CaB2SeO6 (space group P2_1/c), spin-unpolarized by DFT-r2SCAN -> calculated minimum direct band gap 4.78 eV
V(AsO3)(O2) (space group Cc) by r2SCANh -> calculated minimum direct band gap 2.68 eV, density 3.10 g/cm^3, formation energy ΔEcp relative to the most competing phases 364 meV/atom